Calculated properties

B3LYP-D4/C-PCM predicts that the second intermediate in the aqueous cleavage of the Ge-N bond of GeF3-NHGe(OH)3 (a cluster model of the oxidised surface of a nitride of Ge) by H3PO4 (3 further explicit waters, etchant at 1 mol/L, associative path; at this point: adduct) has a Ge-N distance (bond to the leaving group) of 1.947 Å, a Ge-O distance (new bond) of 1.780 Å and an angle between the new bond and the bond to the leaving group of 119 degrees.
B3LYP-D4/C-PCM gives the fourth transition state in the aqueous cleavage of the Ge-N bond of GeF3-NHGe(OH)3 (a cluster model of the oxidised surface of a nitride of Ge) by acid hydrolysis with H3O⁺ (3 further explicit waters, etchant at 1 mol/L, associative path; at this point: Ge-O forms) a Ge-N distance (bond to the leaving group) of 2.026 Å, a magnitude of the imaginary frequency of 58 cm-1, a Ge-O distance (forming bond) of 2.989 Å and an angle between the forming bond and the bond to the leaving group of 96 degrees.